Calculated properties

MgAu₈Al₂ (space group #12) / DFT (PBEsol) / lattice constant a 14.50 Å / lattice constant b 4.039 Å / lattice constant c 6.573 Å / density 15.09 g/cm³ / mean distance to the nearest neighbour 2.695 Å / β of the conventional cell 108.9 °
Zr₅TaGe₄ (space group #83) / DFT (r2SCAN) / lattice constant a 7.083 Å / lattice constant c 3.772 Å
strontium orthostannate (space group #55), antimony on the tin site, 1/4 substitution / DFT (r2SCAN) / lattice constant a 6.101 Å / lattice constant b 10.11 Å / lattice constant c 3.398 Å / mean distance from the doped site to its 6 nearest neighbours 2.146 Å / change in volume per atom 1.053 %
TaW₄Si₁₀ (space group #139), germanium on the silicon site (site 5 of 5), 5% Ge substitution / DFT (r2SCAN) / lattice constant a 3.226 Å / lattice constant c 39.48 Å / mean distance from the doped site to its 10 nearest neighbours 2.675 Å / change in volume per atom 0.586 %